Relaxed structures from a DFT study of a Ga vacancy near the interface of pseudomorphic Al0.5Ga0.5N on GaN(0001)

They can include metastable forms and reference structures, such as a clean host or a free molecule. Learned potentials proposed many of the starting structures, and made any amorphous part.

A periodic cell (Al80Ga239N320, charge -1, net moment 2 μB), relaxed in HSE06:
639
Lattice="12.7344 11.0283 0 -12.7344 11.0283 0 0 0 25.6158" pbc="T T T"
N -0.002 1.84 0.729
N -4.777 4.591 0.683
N -1.59 4.596 0.727
N 1.588 4.597 0.683
N 4.776 4.6 0.73
N -6.369 7.345 0.68
N -3.181 7.351 0.727
N -0.002 7.351 0.683
N 3.185 7.355 0.728
N 6.364 7.354 0.685
N -11.145 10.108 0.732
N -7.964 10.098 0.672
N -4.772 10.108 0.724
N -1.593 10.106 0.683
N 1.594 10.11 0.728
N 4.773 10.109 0.684
N 7.96 10.112 0.729
N 11.139 10.109 0.685
N -9.565 12.871 0.685
N -6.361 12.872 0.708
N -3.181 12.866 0.681
N 0.004 12.866 0.729
N 3.182 12.864 0.684
N 6.369 12.867 0.728
N 9.548 12.865 0.684
N -4.774 15.627 0.682
N -1.589 15.625 0.726
N 1.589 15.618 0.685
N 4.777 15.621 0.727
N -3.181 18.384 0.73
N -0.004 18.378 0.685
N 3.183 18.375 0.729
Ga -3.188 3.673 1.334
Ga 0.004 3.68 1.348
Ga 3.179 3.679 1.335
Ga -4.78 6.429 1.33
Ga -1.588 6.436 1.346
Ga 1.586 6.433 1.334
Ga 4.781 6.438 1.348
Ga -9.547 9.188 1.341
Ga -6.371 9.185 1.322
Ga -3.18 9.193 1.343
Ga -0.006 9.188 1.333
Ga 3.188 9.194 1.348
Ga 6.362 9.189 1.335
Ga 9.555 9.194 1.349
Ga -11.143 11.947 1.349
Ga -7.959 11.942 1.308
Ga -1.597 11.944 1.331
Ga 1.597 11.95 1.348
Ga 4.77 11.945 1.335
Ga 11.135 11.944 1.336
Ga -4.772 11.95 1.332
Ga 7.963 11.951 1.349
Ga -6.36 14.705 1.336
Ga -3.188 14.701 1.329
Ga 0.003 14.706 1.347
Ga 3.179 14.701 1.333
Ga 6.372 14.707 1.347
Ga -4.78 17.46 1.333
Ga -1.588 17.463 1.347
Ga 1.585 17.455 1.333
Ga 4.781 17.463 1.343
Ga -0.007 20.213 1.335
N -3.185 3.675 3.297
N 0.002 3.677 3.305
N 3.181 3.676 3.296
N -4.777 6.431 3.295
N -1.59 6.434 3.304
N 1.59 6.433 3.297
N 4.777 6.436 3.305
N -9.551 9.19 3.301
N -6.37 9.188 3.289
N -3.182 9.191 3.302
N -0.002 9.189 3.297
N 3.185 9.192 3.305
N 6.365 9.19 3.298
N 9.551 9.192 3.306
N -11.143 11.948 3.305
N -7.962 11.946 3.281
N -4.774 11.949 3.296
N -1.594 11.946 3.295
N 1.594 11.948 3.306
N 4.773 11.946 3.297
N 7.96 11.949 3.306
N 11.14 11.946 3.298
N -6.366 14.706 3.298
N -3.186 14.703 3.294
N 0.001 14.705 3.305
N 3.181 14.703 3.297
N 6.369 14.705 3.304
N -4.778 17.462 3.296
N -1.591 17.462 3.305
N 1.588 17.459 3.297
N 4.777 17.461 3.303
N -0.004 20.216 3.298
Ga -0.002 1.838 3.931
Ga -4.775 4.596 3.933
Ga -1.593 4.595 3.931
Ga 1.592 4.596 3.934
Ga 4.776 4.594 3.927
Ga -6.367 7.353 3.929
Ga -3.186 7.352 3.928
Ga 0 7.353 3.934
Ga 3.182 7.352 3.931
Ga 6.368 7.353 3.934
Ga -11.144 10.107 3.928
Ga -7.958 10.111 3.924
Ga -4.778 10.109 3.922
Ga -1.592 10.11 3.932
Ga 1.59 10.109 3.931
Ga 4.776 10.11 3.935
Ga 7.957 10.109 3.932
Ga 11.143 10.11 3.935
Ga -9.548 12.865 3.926
Ga -6.37 12.865 3.92
Ga -3.185 12.866 3.928
Ga -0.002 12.865 3.93
Ga 3.184 12.867 3.935
Ga 6.365 12.866 3.931
Ga 9.551 12.867 3.935
Ga -4.775 15.623 3.929
Ga -1.594 15.622 3.929
Ga 1.592 15.623 3.933
Ga 4.774 15.623 3.93
Ga -3.185 18.38 3.931
Ga 0 18.38 3.934
Ga 3.182 18.379 3.927
N -0.001 1.838 5.891
N -4.776 4.595 5.892
N -1.593 4.595 5.891
N 1.591 4.596 5.893
N 4.774 4.595 5.888
N -6.368 7.352 5.889
N -3.185 7.352 5.889
N -0.001 7.352 5.893
N 3.182 7.352 5.891
N 6.367 7.353 5.893
N -11.144 10.109 5.889
N -7.96 10.11 5.886
N -4.777 10.109 5.885
N -1.592 10.109 5.891
N 1.59 10.109 5.892
N 4.775 10.11 5.894
N 7.957 10.11 5.892
N 11.142 10.11 5.894
N -9.551 12.866 5.887
N -6.369 12.866 5.883
N -3.185 12.866 5.889
N -0.001 12.866 5.891
N 3.183 12.866 5.894
N 6.366 12.866 5.892
N 9.55 12.867 5.894
N -4.776 15.624 5.89
N -1.593 15.623 5.89
N 1.591 15.623 5.893
N 4.774 15.623 5.891
N -3.185 18.38 5.891
N -0.001 18.38 5.893
N 3.182 18.38 5.889
Ga -3.184 3.677 6.525
Ga -0.001 3.676 6.525
Ga 3.184 3.675 6.522
Ga -4.776 6.434 6.523
Ga -1.594 6.434 6.524
Ga 1.591 6.434 6.525
Ga 4.774 6.432 6.524
Ga -9.551 9.19 6.521
Ga -6.368 9.191 6.519
Ga -3.186 9.191 6.521
Ga -0.001 9.191 6.524
Ga 3.182 9.19 6.525
Ga 6.366 9.191 6.526
Ga 9.549 9.19 6.525
Ga -11.143 11.947 6.522
Ga -7.959 11.947 6.519
Ga -4.778 11.947 6.519
Ga -1.593 11.948 6.523
Ga 1.59 11.947 6.525
Ga 4.775 11.948 6.526
Ga 7.957 11.947 6.526
Ga 11.142 11.948 6.525
Ga -6.368 14.703 6.52
Ga -3.185 14.704 6.522
Ga -0.002 14.704 6.524
Ga 3.183 14.705 6.525
Ga 6.366 14.705 6.525
Ga -4.776 17.461 6.524
Ga -1.593 17.461 6.524
Ga 1.592 17.462 6.524
Ga 4.774 17.462 6.522
Ga 0 20.218 6.524
N -3.185 3.677 8.483
N -0.002 3.676 8.485
N 3.183 3.676 8.479
N -4.777 6.434 8.481
N -1.594 6.433 8.484
N 1.591 6.434 8.482
N 4.774 6.433 8.484
N -9.552 9.19 8.481
N -6.368 9.191 8.477
N -3.185 9.19 8.482
N -0.001 9.191 8.482
N 3.182 9.191 8.485
N 6.366 9.191 8.483
N 9.549 9.19 8.485
N -11.144 11.947 8.482
N -7.96 11.947 8.477
N -4.777 11.947 8.48
N -1.593 11.948 8.48
N 1.59 11.947 8.485
N 4.774 11.948 8.484
N 7.957 11.948 8.486
N 11.141 11.948 8.483
N -6.369 14.704 8.481
N -3.185 14.704 8.48
N -0.002 14.704 8.484
N 3.183 14.705 8.483
N 6.366 14.705 8.485
N -4.777 17.462 8.481
N -1.594 17.461 8.484
N 1.591 17.461 8.481
N 4.774 17.461 8.483
N -0.001 20.219 8.482
Ga -0.002 1.837 9.118
Ga -4.776 4.597 9.116
Ga -1.594 4.595 9.119
Ga 1.592 4.596 9.115
Ga 4.773 4.594 9.117
Ga -6.368 7.354 9.114
Ga -3.187 7.352 9.118
Ga -0.001 7.353 9.116
Ga 3.181 7.351 9.119
Ga 6.367 7.352 9.116
Ga -11.144 10.109 9.117
Ga -7.959 10.11 9.113
Ga -4.778 10.109 9.116
Ga -1.593 10.11 9.115
Ga 1.589 10.109 9.119
Ga 4.775 10.11 9.117
Ga 7.957 10.109 9.12
Ga 11.143 10.11 9.116
Ga -9.55 12.867 9.113
Ga -6.37 12.865 9.115
Ga -3.185 12.867 9.114
Ga -0.003 12.866 9.119
Ga 3.183 12.867 9.117
Ga 6.365 12.866 9.12
Ga 9.551 12.868 9.117
Ga -4.776 15.623 9.114
Ga -1.595 15.622 9.118
Ga 1.591 15.624 9.116
Ga 4.773 15.624 9.119
Ga -3.186 18.379 9.119
Ga 0 18.381 9.116
Ga 3.181 18.38 9.117
N -0.004 1.837 11.077
N -4.775 4.597 11.073
N -1.596 4.594 11.078
N 1.593 4.597 11.072
N 4.771 4.594 11.076
N -6.367 7.354 11.07
N -3.188 7.351 11.077
N 0 7.354 11.072
N 3.179 7.351 11.078
N 6.368 7.354 11.072
N -11.147 10.108 11.076
N -7.958 10.111 11.068
N -4.78 10.108 11.074
N -1.591 10.111 11.071
N 1.588 10.108 11.079
N 4.776 10.111 11.073
N 7.955 10.108 11.079
N 11.143 10.111 11.072
N -9.55 12.868 11.069
N -6.371 12.865 11.073
N -3.183 12.868 11.069
N -0.004 12.865 11.078
N 3.184 12.868 11.073
N 6.363 12.866 11.079
N 9.551 12.868 11.073
N -4.775 15.625 11.07
N -1.596 15.622 11.077
N 1.592 15.625 11.072
N 4.771 15.623 11.078
N -3.188 18.379 11.078
N 0 18.381 11.072
N 3.179 18.379 11.076
Ga -3.188 3.676 11.718
Ga 0 3.678 11.705
Ga 3.18 3.674 11.717
Ga -4.78 6.434 11.717
Ga -1.592 6.435 11.707
Ga 1.588 6.432 11.717
Ga 4.776 6.434 11.705
Ga -9.549 9.192 11.704
Ga -6.371 9.19 11.716
Ga -3.184 9.192 11.706
Ga -0.005 9.19 11.717
Ga 3.183 9.192 11.707
Ga 6.363 9.189 11.717
Ga 9.551 9.191 11.707
Ga -11.141 11.949 11.705
Ga -7.962 11.946 11.715
Ga -4.776 11.948 11.705
Ga -1.597 11.946 11.717
Ga 1.591 11.949 11.707
Ga 4.771 11.947 11.718
Ga 7.959 11.949 11.707
Ga 11.139 11.946 11.717
Ga -6.367 14.704 11.704
Ga -3.188 14.702 11.716
Ga 0 14.706 11.707
Ga 3.18 14.704 11.718
Ga 6.367 14.707 11.707
Ga -4.779 17.459 11.717
Ga -1.591 17.462 11.707
Ga 1.588 17.461 11.717
Ga 4.776 17.464 11.706
Ga -0.003 20.217 11.716
N -3.215 3.66 13.684
N 0.029 3.695 13.658
N 3.152 3.659 13.682
N -4.807 6.417 13.682
N 1.56 6.417 13.682
N -1.563 6.452 13.66
N 4.805 6.452 13.657
N -9.521 9.208 13.655
N -6.399 9.174 13.679
N -3.155 9.209 13.657
N -0.032 9.174 13.683
N 3.213 9.209 13.66
N 6.336 9.174 13.683
N 9.58 9.208 13.659
N -7.99 11.93 13.677
N -1.624 11.93 13.682
N 4.744 11.931 13.684
N 11.111 11.93 13.682
N -11.112 11.966 13.658
N -4.746 11.965 13.655
N 1.621 11.966 13.66
N 7.988 11.966 13.66
N -6.337 14.722 13.655
N -3.215 14.687 13.681
N 0.029 14.723 13.66
N 3.152 14.688 13.684
N 6.396 14.724 13.661
N -4.807 17.444 13.682
N 1.56 17.445 13.682
N -1.563 17.479 13.659
N 4.805 17.48 13.658
N -0.032 20.201 13.681
Ga 0.002 1.84 14.278
Al -4.778 4.597 14.268
Ga -1.59 4.598 14.281
Al 1.59 4.595 14.265
Ga 4.779 4.596 14.278
Al -6.371 7.355 14.269
Ga -3.184 7.356 14.282
Al -0.003 7.352 14.267
Ga 3.185 7.354 14.28
Al 6.365 7.351 14.266
Ga -11.14 10.11 14.277
Al -7.961 10.111 14.268
Ga -4.776 10.113 14.282
Al -1.596 10.11 14.267
Ga 1.592 10.112 14.281
Al 4.773 10.11 14.267
Ga 7.96 10.111 14.28
Al 11.141 10.108 14.266
Al -9.55 12.864 14.269
Ga -6.366 12.867 14.282
Al -3.189 12.865 14.268
Ga -0.001 12.868 14.282
Al 3.18 12.868 14.268
Ga 6.368 12.87 14.281
Al 9.549 12.867 14.267
Al -4.778 15.621 14.267
Ga -1.592 15.624 14.282
Al 1.588 15.624 14.268
Ga 4.776 15.629 14.283
Ga -3.183 18.381 14.281
Al -0.003 18.38 14.267
Ga 3.185 18.384 14.282
N 0.026 1.856 16.233
N -4.809 4.579 16.163
N -1.563 4.613 16.238
N 1.557 4.578 16.159
N 4.805 4.615 16.23
N -6.402 7.335 16.16
N -0.033 7.335 16.162
N 6.334 7.335 16.16
N -3.156 7.37 16.237
N 3.212 7.37 16.236
N -11.117 10.124 16.229
N -7.992 10.093 16.156
N -4.748 10.127 16.232
N -1.626 10.091 16.161
N 1.619 10.127 16.237
N 4.742 10.092 16.162
N 7.987 10.128 16.236
N 11.109 10.091 16.161
N -9.582 12.847 16.162
N -3.218 12.848 16.16
N 3.15 12.849 16.162
N 9.517 12.849 16.162
N -6.339 12.883 16.23
N 0.027 12.883 16.237
N 6.395 12.885 16.238
N -4.809 15.605 16.159
N -1.566 15.64 16.237
N 1.557 15.606 16.162
N 4.803 15.643 16.239
N -3.156 18.398 16.236
N -0.034 18.361 16.161
N 3.211 18.398 16.234
Ga -3.194 3.674 16.808
Al 0.006 3.679 16.803
Ga 3.177 3.673 16.8
Ga -4.789 6.434 16.812
Al -1.589 6.438 16.804
Ga 1.582 6.428 16.807
Al 4.781 6.436 16.803
Al -9.544 9.197 16.807
Ga -6.38 9.191 16.819
Al -3.183 9.197 16.807
Ga -0.013 9.187 16.808
Al 3.188 9.194 16.803
Ga 6.357 9.185 16.807
Al 9.555 9.193 16.803
Al -11.138 11.947 16.795
Ga -7.959 11.939 16.827
Ga -1.607 11.943 16.811
Ga 4.765 11.944 16.808
Ga 11.133 11.942 16.807
Al -4.776 11.951 16.814
Al 1.595 11.952 16.804
Al 7.963 11.952 16.803
Al -6.363 14.703 16.811
Ga -3.198 14.696 16.814
Al 0.002 14.708 16.805
Ga 3.173 14.703 16.81
Al 6.371 14.712 16.805
Ga -4.786 17.453 16.809
Al -1.588 17.464 16.804
Ga 1.583 17.459 16.812
Al 4.78 17.471 16.809
Ga -0.009 20.213 16.809
N 0.037 3.695 18.698
N -1.557 6.452 18.697
N 4.809 6.46 18.695
N -9.527 9.212 18.688
N -3.148 9.208 18.697
N 3.217 9.213 18.696
N 9.582 9.213 18.695
N -11.115 11.961 18.683
N -4.741 11.964 18.692
N 1.626 11.968 18.696
N 7.992 11.97 18.696
N -6.336 14.732 18.69
N 0.031 14.723 18.697
N 6.4 14.727 18.698
N -1.562 17.48 18.696
N 4.807 17.486 18.701
N -3.215 3.659 18.766
N 3.155 3.665 18.752
N -4.808 6.416 18.767
N 1.561 6.416 18.765
N -6.397 9.176 18.761
N -0.031 9.172 18.765
N 6.335 9.177 18.765
N -7.988 11.929 18.773
N -1.623 11.928 18.765
N 4.744 11.932 18.765
N 11.109 11.929 18.765
N -3.219 14.685 18.769
N 3.151 14.688 18.767
N -4.808 17.448 18.764
N 1.557 17.442 18.766
N -0.037 20.198 18.765
Ga 0.013 1.838 19.334
Al -4.782 4.597 19.337
Ga -1.581 4.6 19.337
Al 1.593 4.59 19.334
Ga 4.794 4.598 19.333
Al -0.006 7.349 19.334
Ga -3.178 7.361 19.338
Ga 3.194 7.358 19.335
Al 6.362 7.351 19.335
Ga -11.13 10.109 19.337
Ga -4.775 10.121 19.345
Al -1.601 10.106 19.337
Ga 1.599 10.116 19.336
Al 4.769 10.109 19.334
Ga 7.967 10.116 19.335
Al 11.136 10.105 19.334
Al -9.543 12.855 19.29
Al -3.201 12.857 19.347
Ga 0.004 12.87 19.338
Al 3.177 12.866 19.335
Ga 6.374 12.876 19.336
Al 9.545 12.865 19.334
Al -4.79 15.617 19.345
Ga -1.59 15.625 19.34
Al 1.582 15.621 19.337
Ga 4.782 15.637 19.34
Ga -3.177 18.385 19.337
Al -0.008 18.374 19.335
Al -6.376 7.363 19.351
Al -7.971 10.113 19.405
Ga -6.367 12.867 19.429
Ga 3.191 18.399 19.351
N -4.804 4.568 21.229
N 1.559 4.585 21.229
N -6.386 7.312 21.236
N -0.033 7.332 21.227
N 6.334 7.347 21.228
N -8.021 9.935 21.213
N -1.621 10.083 21.229
N 4.74 10.094 21.227
N 11.104 10.09 21.228
N -3.178 12.84 21.234
N 3.152 12.845 21.228
N 9.512 12.846 21.227
N -9.808 12.97 21.156
N 1.55 15.589 21.228
N -4.79 15.653 21.233
N -0.044 18.352 21.228
N 0.014 1.851 21.299
N -1.557 4.611 21.298
N 4.814 4.633 21.296
N -3.147 7.366 21.299
N 3.216 7.376 21.298
N -11.13 10.11 21.3
N -4.737 10.125 21.3
N 1.624 10.127 21.298
N 7.989 10.132 21.297
N 0.042 12.879 21.298
N 6.397 12.885 21.297
N -6.185 12.988 21.288
N -1.561 15.64 21.3
N 4.806 15.637 21.3
N -3.147 18.413 21.297
N 3.184 18.36 21.307
Ga -6.414 9.221 21.849
Ga -3.191 3.671 21.864
Al 0.011 3.676 21.865
Ga 3.203 3.712 21.879
Ga -4.785 6.428 21.863
Al -1.585 6.437 21.865
Ga 1.583 6.436 21.863
Al 4.788 6.446 21.865
Al -9.531 9.184 21.862
Al -3.186 9.196 21.864
Ga -0.011 9.185 21.864
Al 3.19 9.197 21.866
Ga 6.357 9.191 21.865
Al 9.556 9.198 21.867
Al -11.18 11.906 21.886
Ga -1.593 11.938 21.865
Ga 4.766 11.945 21.864
Ga 11.121 11.938 21.864
Al -4.787 11.97 21.852
Al 1.601 11.951 21.866
Al 7.962 11.953 21.866
Al -6.339 14.7 21.855
Ga -3.205 14.691 21.855
Al 0 14.7 21.865
Ga 3.173 14.7 21.863
Al 6.373 14.711 21.865
Ga 1.572 17.44 21.866
Ga -4.778 17.474 21.867
Al -1.592 17.461 21.866
Al 4.78 17.473 21.861
Ga -0.016 20.2 21.864
N -3.214 3.654 23.825
N 0.038 3.696 23.763
N 3.15 3.67 23.828
N -4.802 6.406 23.827
N 1.559 6.419 23.825
N -1.552 6.452 23.763
N 4.811 6.461 23.764
N -9.535 9.19 23.771
N -6.39 9.158 23.828
N -3.143 9.207 23.764
N -0.03 9.17 23.825
N 3.22 9.213 23.763
N 6.333 9.177 23.826
N 9.584 9.215 23.764
N -1.616 11.924 23.829
N 4.743 11.929 23.825
N 11.104 11.927 23.826
N -11.12 11.959 23.77
N -4.722 11.962 23.765
N 1.631 11.967 23.763
N 7.993 11.969 23.763
N -3.218 14.686 23.824
N 0.033 14.72 23.764
N 3.149 14.683 23.825
N 6.404 14.724 23.763
N -6.326 14.75 23.766
N 1.547 17.431 23.83
N -4.807 17.456 23.83
N -1.561 17.481 23.764
N 4.809 17.478 23.764
N -0.041 20.195 23.828
N -7.998 11.93 24.042
Ga -6.329 12.889 24.333
Ga -0.005 1.842 24.392
Al -4.777 4.592 24.397
Ga -1.586 4.599 24.388
Al 1.586 4.602 24.398
Ga 4.791 4.604 24.391
Al -6.366 7.346 24.388
Ga -3.178 7.355 24.386
Al -0.003 7.352 24.398
Ga 3.191 7.359 24.389
Al 6.365 7.356 24.399
Ga -11.138 10.098 24.394
Al -7.963 10.058 24.366
Ga -4.772 10.111 24.378
Al -1.595 10.106 24.397
Ga 1.597 10.113 24.389
Al 4.772 10.11 24.399
Ga 7.964 10.115 24.39
Al 11.138 10.106 24.4
Al -9.595 12.888 24.4
Al -3.181 12.862 24.391
Ga 0.007 12.866 24.39
Al 3.181 12.865 24.398
Ga 6.372 12.871 24.39
Al 9.545 12.864 24.399
Al -4.774 15.631 24.394
Ga -1.59 15.623 24.385
Al 1.584 15.616 24.399
Ga 4.78 15.627 24.386
Ga -3.177 18.388 24.391
Al -0.008 18.373 24.399
Ga 3.181 18.37 24.386
